Relaxed structures from a DFT study of Cu on Al's site at the Al core of the 30° Shockley partial in AlAs (F-43m)

They can include metastable forms and reference structures, such as a clean host or a free molecule. Learned potentials proposed many of the starting structures, and made any amorphous part.

The defect in the dipole's cell (Al287As288Cu, charge +2), relaxed in r2SCAN:
576
Lattice="21.4726 -19.6914 0.9582 20.3661 19.6914 -0.876 0 0 16.0645" pbc="T T T"
As 12.511 9.409 -0.364
Al 14.845 10.229 -0.257
Al 28.768 10.236 -0.308
As 14.866 12.7 -0.253
As 17.217 6.141 -0.193
Al 19.54 6.952 -0.157
Al 26.49 6.962 -0.205
As 19.511 9.41 -0.186
As 26.462 9.412 -0.224
Al 21.831 10.224 -0.177
As 21.831 12.683 -0.157
Al 17.201 13.513 -0.177
Al 24.146 13.499 -0.183
As 21.945 2.855 -0.059
Al 17.288 3.686 -0.119
Al 24.247 3.678 -0.077
As 24.186 6.133 -0.15
As 17.257 15.98 -0.112
As 24.167 15.957 -0.116
Al 19.597 16.808 -0.075
As 12.998 -0.461 0.132
As 19.775 -0.414 0.074
As 26.708 -0.43 0.121
Al 15.244 0.415 0.053
Al 22.084 0.401 0.073
Al 28.978 0.428 0.053
As 17.596 -3.685 0.208
As 24.581 -3.701 0.229
Al 19.907 -2.869 0.183
Al 13.018 -2.923 0.282
Al 26.901 -2.885 0.268
As 29.334 -6.972 0.405
As 31.68 -3.638 0.413
Al 10.744 -6.304 0.461
Al 31.662 -6.127 0.499
As 10.78 -3.895 0.467
As 8.402 -7.015 0.591
Al 6.101 -2.903 0.702
Al 34.037 -2.89 0.744
As 6.145 -0.431 0.84
Al 3.905 0.441 0.937
As 34.29 -0.413 0.988
As 41.224 -0.416 1.019
Al 38.917 0.421 1.041
As 4.235 2.882 1.191
Al 32.184 0.657 1.342
Al 6.597 3.68 1.267
Al 34.582 3.773 1.386
As 6.652 6.14 1.375
As 34.587 6.21 1.477
As 32.258 3.031 1.62
Al 8.999 6.921 1.562
Al 11.344 10.242 1.624
As 11.442 2.815 1.67
As 13.707 6.134 1.72
Al 29.945 7.024 1.682
As 29.938 9.462 1.692
As 9.595 -0.615 1.752
Al 13.766 3.675 1.796
As 27.657 6.16 1.803
Al 16.037 6.953 1.799
As 16.019 9.415 1.763
As 22.991 9.406 1.83
Al 18.347 10.229 1.817
Al 25.303 10.223 1.793
As 18.359 12.692 1.833
As 25.296 12.677 1.811
As 18.462 2.861 1.914
As 25.412 2.858 1.943
Al 20.777 3.678 1.936
Al 27.694 3.709 1.855
As 20.708 6.134 1.861
Al 23.022 6.95 1.856
Al 20.684 13.509 1.857
As 20.733 15.971 1.925
Al 23.055 16.803 1.915
Al 21.074 -15.985 2.137
As 16.316 -0.414 2.116
As 23.258 -0.425 2.101
As 30.189 -0.412 2.132
Al 11.787 0.401 2.058
Al 18.621 0.41 2.081
Al 25.551 0.407 2.101
As 18.75 -16.814 2.158
As 21.142 -13.526 2.23
Al 23.468 -12.709 2.247
As 21.083 -3.692 2.201
Al 16.443 -2.87 2.219
Al 23.398 -2.881 2.217
Al 16.537 -12.678 2.278
As 16.532 -10.228 2.319
As 23.491 -10.247 2.284
Al 18.848 -9.416 2.279
Al 25.819 -9.438 2.334
As 18.824 -6.961 2.27
As 25.814 -6.973 2.315
Al 14.183 -6.16 2.348
Al 21.14 -6.149 2.261
As 14.143 -3.703 2.31
As 28.111 -3.691 2.312
Al 28.143 -6.162 2.389
Al 9.563 -3.015 2.392
Al 30.442 -2.877 2.364
As 30.493 -10.291 2.482
Al 11.893 -9.439 2.458
As 11.881 -6.996 2.493
As 32.834 -6.966 2.535
Al 7.239 -6.208 2.611
Al 35.175 -6.172 2.706
As 7.252 -3.758 2.661
Al 7.495 0.412 2.728
As 35.221 -3.694 2.764
Al 37.578 -2.888 2.859
As 2.823 -0.423 2.947
As 37.743 -0.419 3.039
Al 0.531 0.421 2.982
Al 35.476 0.475 3.039
As 7.819 2.82 3.261
As 35.665 2.909 3.385
Al 33.442 7.001 3.514
Al 10.189 3.584 3.61
As 10.181 6.067 3.6
Al 31.091 3.784 3.666
As 31.122 6.215 3.666
Al 12.511 6.928 3.706
As 12.512 9.406 3.654
Al 28.776 10.25 3.711
As 14.947 2.855 3.845
As 17.212 6.133 3.823
Al 26.493 6.967 3.814
As 19.512 9.41 3.829
As 26.469 9.42 3.794
Al 14.845 10.226 3.759
Al 21.832 10.228 3.838
As 14.865 12.698 3.766
Al 17.2 13.507 3.841
Al 24.159 13.511 3.832
As 28.846 2.891 3.884
Al 17.278 3.675 3.901
Al 24.253 3.684 3.943
As 24.19 6.138 3.868
Al 19.536 6.95 3.86
As 21.841 12.69 3.857
As 17.252 15.973 3.907
As 24.212 15.975 3.896
Al 19.588 16.802 3.942
As 21.953 2.857 3.958
As 22.217 -16.812 4.139
As 19.806 -0.419 4.089
As 26.742 -0.429 4.13
Al 15.09 0.408 4.09
Al 22.103 0.404 4.095
Al 29.008 0.459 4.108
Al 17.624 -15.97 4.182
Al 24.552 -15.986 4.162
Al 19.992 -12.696 4.245
As 17.612 -3.695 4.224
As 24.585 -3.697 4.245
Al 19.918 -2.874 4.201
As 12.752 -0.429 4.195
As 17.67 -13.514 4.275
As 24.624 -13.527 4.258
Al 26.959 -12.718 4.33
As 20.003 -10.238 4.285
Al 15.377 -9.424 4.341
Al 22.326 -9.425 4.288
As 15.355 -6.973 4.339
As 22.31 -6.965 4.277
Al 17.665 -6.15 4.281
Al 24.634 -6.159 4.309
Al 12.959 -2.882 4.302
Al 26.908 -2.889 4.291
As 13.069 -10.254 4.43
As 26.991 -10.252 4.355
As 29.336 -6.967 4.422
As 31.684 -3.629 4.435
Al 29.326 -9.447 4.466
Al 10.688 -6.144 4.485
Al 31.665 -6.129 4.516
As 10.645 -3.655 4.497
As 8.394 -6.992 4.61
Al 6.171 -2.9 4.712
Al 34.048 -2.9 4.775
As 6.425 -0.435 4.806
Al 4.083 0.411 4.921
As 34.304 -0.418 5.037
As 41.194 -0.423 5.043
Al 38.909 0.427 5.075
As 4.262 2.867 5.196
Al 6.613 3.67 5.265
Al 34.599 3.789 5.439
As 6.661 6.134 5.378
As 34.593 6.221 5.512
Al 32.26 0.66 5.622
Al 9.003 6.922 5.572
Al 11.345 10.245 5.639
As 11.398 2.786 5.71
As 32.276 3.039 5.682
As 13.695 6.115 5.741
Al 29.957 6.997 5.697
As 29.944 9.441 5.697
Al 13.742 3.65 5.822
As 27.66 6.156 5.82
Al 16.029 6.941 5.815
As 16.016 9.406 5.777
As 22.988 9.405 5.845
Al 18.345 10.224 5.832
Al 25.299 10.219 5.809
As 18.36 12.688 5.847
As 25.29 12.672 5.831
As 18.467 2.861 5.927
Al 27.695 3.709 5.899
As 20.708 6.134 5.876
Al 23.02 6.95 5.872
Al 20.686 13.508 5.869
As 20.738 15.971 5.934
Al 23.06 16.808 5.917
As 25.416 2.855 5.962
Al 20.78 3.679 5.951
As 16.333 -0.421 6.071
As 23.275 -0.423 6.123
Al 18.63 0.409 6.068
Al 25.576 0.405 6.127
As 18.744 -16.81 6.177
Al 21.071 -15.979 6.155
As 21.138 -13.521 6.246
As 21.087 -3.69 6.223
Al 16.442 -2.876 6.218
Al 23.403 -2.879 6.237
As 30.201 -0.415 6.17
Al 16.544 -12.673 6.303
Al 23.464 -12.701 6.264
As 16.534 -10.224 6.344
As 23.49 -10.241 6.299
Al 18.851 -9.414 6.299
As 18.825 -6.958 6.293
As 25.816 -6.969 6.332
Al 14.186 -6.169 6.347
Al 21.143 -6.147 6.28
As 14.143 -3.714 6.287
As 28.115 -3.69 6.334
Al 11.661 0.388 6.276
Al 11.895 -9.452 6.439
Al 25.82 -9.434 6.353
As 11.883 -7.009 6.437
Al 28.145 -6.162 6.41
Al 30.448 -2.888 6.401
As 30.494 -10.289 6.496
As 32.834 -6.961 6.554
Al 7.232 -6.215 6.639
Al 9.535 -3.011 6.629
Al 35.177 -6.174 6.728
As 7.229 -3.771 6.714
As 35.225 -3.697 6.792
Al 37.583 -2.892 6.883
As 2.856 -0.416 6.895
Al 7.365 0.436 6.949
Al 0.559 0.423 6.958
As 37.754 -0.423 7.072
Al 35.492 0.476 7.106
As 9.54 -0.606 7.251
As 7.779 2.855 7.297
As 35.675 2.909 7.424
Al 33.438 7.026 7.548
Al 10.166 3.602 7.64
As 10.172 6.08 7.617
Al 31.104 3.783 7.744
As 31.126 6.217 7.696
Al 12.507 6.932 7.722
As 12.511 9.409 7.669
Al 28.769 10.231 7.718
As 17.216 6.141 7.839
Al 26.49 6.958 7.835
As 19.51 9.411 7.846
As 26.462 9.408 7.808
Al 14.847 10.222 7.774
As 14.871 12.691 7.781
Al 24.144 13.5 7.849
As 14.969 2.857 7.858
As 28.858 2.89 7.915
Al 17.287 3.686 7.913
As 24.186 6.132 7.883
Al 19.539 6.953 7.875
Al 21.829 10.225 7.855
As 21.83 12.684 7.874
Al 17.205 13.506 7.856
As 17.266 15.971 7.924
As 24.165 15.958 7.915
As 21.949 2.854 7.974
Al 24.252 3.677 7.964
Al 19.604 16.805 7.957
As 22.225 -16.811 8.147
As 19.782 -0.414 8.108
Al 15.242 0.415 8.085
Al 22.094 0.401 8.112
Al 17.632 -15.968 8.21
Al 24.561 -15.987 8.166
As 17.597 -3.686 8.241
Al 19.909 -2.869 8.217
As 12.996 -0.462 8.164
As 26.763 -0.425 8.157
Al 29.035 0.459 8.174
As 17.675 -13.513 8.297
As 24.628 -13.528 8.265
Al 19.995 -12.695 8.265
Al 26.965 -12.727 8.34
As 20.007 -10.237 8.302
Al 22.329 -9.423 8.307
As 22.315 -6.964 8.294
Al 24.638 -6.155 8.327
Al 17.656 -6.143 8.298
As 24.592 -3.694 8.263
Al 13.017 -2.924 8.313
Al 26.915 -2.885 8.318
As 26.993 -10.258 8.37
Al 15.37 -9.413 8.361
As 15.342 -6.96 8.358
As 29.337 -6.968 8.441
As 13.051 -10.22 8.45
Al 29.327 -9.449 8.483
Al 10.743 -6.306 8.491
Al 31.665 -6.125 8.538
As 10.778 -3.896 8.498
As 31.686 -3.626 8.465
As 8.402 -7.019 8.619
Al 6.099 -2.902 8.733
Al 34.055 -2.89 8.806
As 6.144 -0.43 8.87
As 41.257 -0.42 9.047
Al 3.904 0.442 8.967
As 34.307 -0.415 9.075
Al 38.964 0.424 9.089
As 4.234 2.884 9.221
Al 6.596 3.68 9.298
As 6.652 6.14 9.406
Al 34.6 3.783 9.487
As 34.596 6.22 9.53
Al 8.998 6.921 9.594
As 11.441 2.815 9.701
As 32.284 3.038 9.749
Al 29.948 7.021 9.715
As 29.939 9.46 9.712
Al 11.343 10.245 9.657
As 9.593 -0.615 9.784
Al 13.765 3.675 9.828
As 13.707 6.133 9.752
As 27.661 6.153 9.837
Al 16.037 6.952 9.832
As 16.019 9.413 9.796
Al 25.302 10.223 9.823
As 25.295 12.677 9.842
Al 32.339 0.653 9.944
As 18.462 2.862 9.945
Al 27.706 3.702 9.938
As 20.707 6.134 9.893
Al 23.021 6.951 9.889
As 22.99 9.407 9.861
Al 18.346 10.228 9.85
As 18.359 12.69 9.868
Al 20.684 13.508 9.89
Al 23.055 16.803 9.949
As 25.421 2.856 9.979
Al 20.777 3.679 9.968
As 20.734 15.97 9.96
As 16.316 -0.413 10.147
As 23.285 -0.421 10.132
Al 11.785 0.401 10.09
Al 18.62 0.41 10.112
As 18.759 -16.81 10.198
Al 21.081 -15.981 10.171
As 21.088 -3.688 10.232
As 30.212 -0.407 10.23
Al 25.59 0.405 10.153
As 21.145 -13.523 10.262
Al 16.544 -12.671 10.323
Al 23.471 -12.706 10.28
As 23.493 -10.245 10.316
Al 18.852 -9.412 10.313
As 18.827 -6.957 10.303
As 25.817 -6.97 10.348
Al 21.144 -6.145 10.294
As 14.143 -3.702 10.341
Al 16.443 -2.869 10.25
Al 23.404 -2.877 10.252
As 16.536 -10.222 10.355
Al 25.821 -9.435 10.368
Al 14.183 -6.159 10.38
Al 28.145 -6.157 10.429
As 28.118 -3.686 10.356
Al 9.562 -3.016 10.423
Al 30.453 -2.876 10.44
As 30.493 -10.291 10.515
Al 11.894 -9.438 10.491
As 11.881 -6.995 10.523
As 32.833 -6.963 10.573
Al 7.238 -6.207 10.638
Al 35.178 -6.179 10.739
As 7.251 -3.757 10.691
As 35.233 -3.714 10.805
Al 7.493 0.412 10.761
Al 37.585 -2.893 10.895
As 2.831 -0.424 10.981
Al 0.542 0.421 11.021
As 37.808 -0.431 11.066
Al 35.542 0.435 11.145
As 7.817 2.819 11.293
As 35.686 2.894 11.456
Al 10.188 3.583 11.643
As 10.18 6.067 11.632
Al 33.437 7.019 11.564
As 31.113 6.256 11.702
Al 12.51 6.928 11.738
As 12.511 9.405 11.686
Al 28.775 10.254 11.735
Al 31.119 3.829 11.804
Al 26.495 6.969 11.847
As 26.469 9.421 11.822
Al 14.844 10.225 11.793
As 14.865 12.693 11.801
As 14.947 2.855 11.877
As 28.876 2.881 11.935
Al 17.277 3.675 11.933
As 17.211 6.134 11.856
As 24.191 6.138 11.897
Al 19.536 6.95 11.892
As 19.512 9.411 11.863
Al 21.833 10.228 11.871
As 21.841 12.69 11.89
Al 17.198 13.506 11.876
Al 24.159 13.511 11.865
As 17.252 15.969 11.946
As 24.212 15.975 11.93
As 21.952 2.858 11.987
Al 24.254 3.682 11.976
Al 19.587 16.8 11.978
As 19.809 -0.417 12.116
Al 15.09 0.408 12.121
Al 22.106 0.405 12.119
As 22.221 -16.812 12.172
Al 17.624 -15.969 12.228
Al 24.554 -15.986 12.195
Al 19.92 -2.872 12.232
As 12.751 -0.428 12.226
As 26.782 -0.414 12.179
As 17.68 -13.511 12.314
As 24.625 -13.527 12.29
Al 19.997 -12.693 12.28
As 20.007 -10.235 12.318
Al 22.328 -9.422 12.321
As 22.312 -6.962 12.309
Al 24.636 -6.154 12.343
Al 17.667 -6.145 12.313
As 17.614 -3.691 12.255
As 24.589 -3.692 12.277
Al 12.959 -2.881 12.333
Al 26.91 -2.873 12.337
Al 29.088 0.443 12.276
Al 26.959 -12.718 12.363
As 26.991 -10.253 12.388
Al 15.38 -9.415 12.376
As 15.357 -6.966 12.371
As 13.071 -10.238 12.463
Al 29.326 -9.445 12.499
As 29.336 -6.968 12.456
Al 10.688 -6.141 12.515
As 10.645 -3.653 12.528
As 31.69 -3.623 12.489
As 8.393 -6.988 12.636
Al 31.661 -6.11 12.552
Al 6.171 -2.902 12.745
Al 34.058 -2.831 12.788
As 6.426 -0.436 12.84
As 34.195 -0.39 12.971
Al 4.083 0.41 12.958
As 41.208 -0.427 13.081
Al 38.923 0.417 13.12
As 4.262 2.866 13.23
Al 6.613 3.669 13.298
As 6.66 6.133 13.411
Al 34.534 3.807 13.479
As 34.607 6.243 13.545
Al 9.002 6.922 13.604
Cu 32.267 0.702 13.659
As 11.398 2.785 13.743
As 32.282 3.01 13.721
Al 29.947 7.031 13.727
As 29.937 9.468 13.729
Al 11.344 10.247 13.67
As 13.695 6.115 13.773
As 27.659 6.16 13.85
Al 16.029 6.942 13.848
As 16.015 9.407 13.812
Al 25.301 10.22 13.839
Al 13.742 3.65 13.854
Al 27.7 3.707 13.925
As 20.708 6.134 13.908
Al 23.022 6.95 13.903
As 22.989 9.405 13.877
Al 18.344 10.224 13.866
As 18.36 12.688 13.883
As 25.291 12.672 13.863
Al 20.685 13.508 13.904
As 18.466 2.862 13.958
As 25.414 2.857 13.992
Al 20.779 3.679 13.98
As 20.737 15.97 13.97
Al 23.059 16.807 13.952
As 16.333 -0.419 14.101
As 23.262 -0.423 14.148
Al 18.631 0.41 14.096
Al 25.561 0.403 14.144
As 18.756 -16.816 14.213
Al 21.074 -15.981 14.19
Al 16.443 -2.874 14.25
As 21.141 -13.523 14.28
Al 16.547 -12.66 14.336
Al 23.464 -12.702 14.297
As 23.489 -10.244 14.332
Al 18.855 -9.407 14.332
As 18.827 -6.953 14.325
Al 21.144 -6.145 14.312
As 14.144 -3.709 14.318
As 21.085 -3.689 14.254
Al 23.4 -2.878 14.266
As 30.315 -0.384 14.283
Al 11.661 0.388 14.309
As 16.541 -10.212 14.376
Al 25.817 -9.437 14.385
As 25.811 -6.975 14.364
Al 14.188 -6.163 14.379
Al 28.138 -6.161 14.439
As 28.112 -3.699 14.364
Al 30.426 -2.819 14.431
As 30.494 -10.291 14.527
Al 11.894 -9.441 14.471
As 11.883 -6.999 14.469
As 32.833 -6.964 14.583
Al 7.234 -6.217 14.671
As 7.23 -3.772 14.747
Al 9.537 -3.011 14.662
Al 35.171 -6.162 14.754
As 35.218 -3.691 14.807
Al 37.569 -2.877 14.91
As 2.853 -0.417 14.934
Al 0.555 0.419 15
Al 7.365 0.435 14.983
Al 35.405 0.452 15
As 37.709 -0.41 15.088
As 9.54 -0.607 15.286
As 7.78 2.854 15.33
As 35.67 2.884 15.422
As 10.173 6.08 15.65
Al 33.428 7.038 15.563
Al 10.166 3.602 15.672
Al 31.107 3.832 15.667
As 31.108 6.263 15.726
Al 12.507 6.932 15.754
As 14.97 2.857 15.89
As 28.865 2.888 15.931
As 22.227 -16.814 16.183
Al 17.613 -15.979 16.231
Al 24.561 -15.989 16.201
As 17.675 -13.52 16.325
As 24.627 -13.53 16.298
Al 19.991 -12.699 16.296
As 20.006 -10.24 16.334
Al 22.326 -9.427 16.339
As 22.31 -6.968 16.326
Al 17.656 -6.141 16.33
Al 26.964 -12.728 16.373
As 26.992 -10.261 16.401
Al 15.37 -9.407 16.391
As 15.342 -6.955 16.391
Al 24.632 -6.16 16.357
As 13.052 -10.207 16.482
Al 29.326 -9.451 16.514
